First-principles data

Within r2SCAN, YNb2Ru5B2 (space group Cmmm) is found to have a bulk modulus K of 244 GPa.

TaNbCu2Al2 (space group Amm2) was studied in r2SCAN, where its bulk modulus K equals 177 GPa.

MgTiRhAl (space group F-43m) was studied in r2SCAN, where its bulk modulus K equals 141 GPa.

YAuOTe (space group Cmme) was studied in r2SCAN, where its bulk modulus K equals 83 GPa.